We ran ωB97M-V//r²SCAN+rVV10 on the reaction OH* + FC6H4NH2 → C6H5FN* + H2O on methyl-terminated amorphous SiO₂ with residual OH (2.8 Si-CH₃ and 1.4 OH per nm²), a model of SiOCH (1.45 nm² periodic slab model) (remark: r2SCAN+rVV10 missed its lab check on barriers; one patch of a glass that a learned potential made; the slab may have a lower form) and found that its surface reaction barrier starting from the adsorbed state is 1.87 eV and its apparent barrier (transition state vs. separated reactants) is 0.88 eV.
We ran HSE06-D3(BJ)//r²SCAN+rVV10 on the etch step (*Si)2(*SiBr)SiBr + HBr(g) → (*Si)(*SiBr)SiBr2 + *SiH (HBr breaking the Si-Si back bond) on silicon (100)-(2×1) with a single bromine on each dimer atom (in-plane supercell area: 1.18 nm2) (remark: r2SCAN+rVV10 missed its lab check on barriers; a higher saddle may lie on the way; other bonds change too) and found that its E(TS) − E(adsorbed state) is 2.18 eV, its energy of the transition state relative to the isolated reactants is 1.96 eV and its largest cumulative energy rise between any state and a later one on the reaction pathway is 2.18 eV.